Computed values

## Fe5Pd6Ge (Immm), on the lattice of Fe5Ni6Ge
r2SCAN meta-GGA results
mean distance to the nearest neighbour: 2.472 Å
mean distance from the Pd site to its 12 nearest neighbours: 2.521 Å

## Hf4Sb2AsP (P-3m1)
HSE06 hybrid DFT results
density of states within about 0.2 eV of the Fermi level: 0.171 states/eV per atom

## VMo3 (Fm-3m), at 5 GPa
SevenNet-0 (machine-learned potential) results
bulk modulus: 282 GPa

## PtPdSi2 (P4/mmm)
HSE12 results
density of states within about 0.2 eV of the Fermi level: 0.253 states/eV per atom
mean Fermi velocity: 11.59 10⁵ m/s

## Li8WSe3O16 (P2)
DFT (PBEsol) results
computed smallest direct gap: 2.272 eV

## delafossite PdCoO2 (R-3m)
r2SCAN meta-GGA results
density of states within about 0.2 eV of the Fermi level: 0.122 states/eV per atom

## La4Ag3Au (P4/mmm), at 2 GPa
DFT (PBEsol) results
density of states within about 0.2 eV of the Fermi level: 1.068 states/eV per atom

## Lu2ScO2 (I4/mmm), on the lattice of Lu2BiO2
r2SCAN meta-GGA results
remark: doubtful: a control may not isolate what it is meant to, or may not be quite as described
shear modulus (Hill average): 23.84 GPa
Young's modulus (Hill average): 60.83 GPa